Computed values

formula & system & theory & remark & result \\
\hline
gas-phase reaction Al(CH3)3 → Al(CH3)2 + CH3 & - & a collision-limit estimate on PBE0-D3(BJ) with Lindemann falloff & not checked against measurements & log10 of the upper-bound first-order rate constant (s⁻¹) at 300 °C under 100 Pa of N$_{2}$ -12.5 \\
4H-silicon carbide & Au incorporated on the C sublattice, 4H polytype, hexagonal (h) C site, charge +3, no free-carrier scattering, 1e20 defects/cm³ & PBEsol (partly with r2SCAN force constants) + T-matrix and Boltzmann transport & the same calculation in r2SCAN missed its lab check on dopants that give free carriers; the defect's scattering is probably a little low; from a small supercell, whose images affect the defect strongly & κ$_{lat}$ perpendicular to c at 300 K 127 W/(m K); c-axis lattice thermal conductivity κ$_{L}$ at 300 K 116 W/(m K) \\
beta-silicon nitride & Au interstitial, charge -2, spin 1/2, about Cs symmetry, nucleus: Si with 5 N at 1.73 to 2.05 Å, 3.58 Å from the atom with the most spin & HSE & this charge is never the stable one; the isotropic part lacks core polarization & smallest-magnitude principal value of the ²⁹Si hyperfine tensor -9.61 MHz; ²⁹Si principal hyperfine coupling constant (intermediate in magnitude) -9.61 MHz; ²⁹Si principal hyperfine coupling constant of largest magnitude -16.3 MHz \\
the gas-phase dissociative electron attachment e⁻ + As(OH)2 → As(OH)⁻ + OH & - & r2SCAN-D4//ωB97X-D3(BJ) & not checked against measurements & 0 K thermochemical limit for the reaction 2.72 eV \\
w-CoO(0001) with a bridging OH density of 5.7 × 10¹⁴ cm⁻² (Co native oxide model) & reaction O-H* + Mo(NMe2)4 → O-Mo(NMe2)3* + HNMe2 (Mo(NMe2)4 = tetrakis(dimethylamido)molybdenum), 1.40 nm² cell, gas at 10 Pa & transition-state theory on optB88-vdW//r2SCAN+rVV10 & r2SCAN+rVV10 missed its lab check on sticking probabilities; a spin crossing wasn't calculated; an electron probably moves on adsorption; includes a rearrangement of the surface; its electronic state is in doubt; this method nearly closes the oxide's gap & log10 of the net turnover frequency in s⁻¹ at 150 °C, neglecting competing reactions 2.2; log10 of the net turnover frequency in s⁻¹ at 250 °C, neglecting competing reactions 3.9; log10 of the net turnover frequency in s⁻¹ at 350 °C, neglecting competing reactions 4.1; log10 of the net turnover frequency in s⁻¹ at 450 °C, neglecting competing reactions 4.1 \\
[Ir(OH)$_{3}$(H$_{2}$O)$_{3}$]⁺ dissolved in water & octahedral, doublet & ωB97M-V/SMD//B3LYP-D4 with no outer waters & - & WBI_min(Ir–OH) 0.62; greatest Wiberg bond index from Ir to a hydroxido ligand 0.75; lowest Wiberg index between iridium and an aqua ligand 0.28; highest Wiberg bond index (WBI) between Ir and a coordinated water molecule 0.39 \\
perovskite-type SrTiO$_{3}$ & (001) film clamped to the lattice of SrIrO3, space group Ima2 & r2SCAN+rVV10 & not checked against measurements & VBM O fraction 0.98; proportion of the conduction band edge derived from titanium states 0.93 \\
tetragonal (P42/nmc) ZrO2 with Sn on 3.12% of the cation sites and uncompensated vacancies on 1.56% of the O sites & stress-free, one quasi-random Zr31SnO63 cell & DFT-LDA & the same calculation in r2SCAN+rVV10 missed its lab check & relative energy with respect to the ferroelectric Pca2_1 phase 2.7 meV per formula unit \\